- orthorhombic Ge4PbSi2Sn [Fmm2, No. 42], biaxially strained by -4.5% in the (001) plane: GFN1-xTB (tight binding) energy difference ΔE with respect to the unstrained lattice 29.49 meV atom⁻¹, ⟨σ∥⟩ (tension positive) -3.953 GPa
- rhombohedral perovskite lanthanum gallate, biaxially strained by +2.4% in the (0001) plane: GGA-PBE energy difference ΔE with respect to the unstrained lattice 14.01 meV atom⁻¹, ⟨σ∥⟩ (tension positive) 7.696 GPa